crystal; space group; case; method; result
lutetium bismuth oxide (LuBiO4); C2/c; neutral vacancy on the lutetium sublattice (V_Lu), 24 atoms/cell; hybrid DFT (HSE06); "calculated widest gap in the density of states around EF 1.442 eV; calculated energy of the lowest unoccupied state relative to the highest occupied state 1.442 eV; net spin magnetization integrated over the cell 3 μ_B; largest single-site spin moment (m_max) 0.853 μ_B"
A15 Nb3Al; Pm-3n; platinum on the aluminum site (Pt_Al), with 6.25% platinum; DFT (PBEsol); electronic density of states near the Fermi level (within about 0.4 eV) 1.184 states/eV per atom
Ta-Cu compound TaCu2; P6/mmm; (11-20) slab, thickness t = 4.2 Å; DFT (r2SCAN); electron work function 4.68 eV
BaBOF3; P21/c; chlorine on the fluorine site (Cl_F) (site 1 of 3), substitution level 1/24; hybrid DFT (HSE06); "a-axis length 4.702 Å; cell parameter along the b axis 15.88 Å; cell length c 4.424 Å; average distance from the dopant site to its nearest neighbor 2.050 Å; per-atom volume change ΔV/V0 2.736 %"
Pb4SnS3Se2; Imm2; -; SevenNet-l3i5 (machine-learned potential); formation energy -0.52 eV per atom
strontium silver selenide (SrAg5Se4); Immm; -; PET-OMat-S (machine-learned potential); lowest q = 0 optical phonon frequency ν_opt (minus sign if imaginary) 32.73 1/cm
Co-Au-Ni compound Co13Au2Ni12; Cm; closely spaced dopants; EAM (force field); binding energy Eb of the defect pair (negative for attraction) 0.089 eV
Ba2AgGa4Ge3; C222; Li substituting for Ga (site 1 of 3), 1 in 12; DFT (PBEsol); electronic density of states near the Fermi level (within about 0.4 eV) 0.329 states/eV per atom